Fe$_{3}$CoPt$_{4}$ (space group #123), (110) surface plane, 3.8 Å slab | r²SCAN | magnetic moment: 1.76 μB/atom
SnZn$_{2}$Sb$_{2}$ (space group #108) | PET-MAD-S 1.6 (machine-learned potential) | volume: 25.6 Å³/atom
vanadium(III) chloride (VCl$_{3}$) (space group #12) | LDA | magnetic moment: 0.50 μB/atom
SrMgIrO6 (space group P312), (11-20) surface, 10.4 Å film | PBEsol | ionization potential: 5.07 eV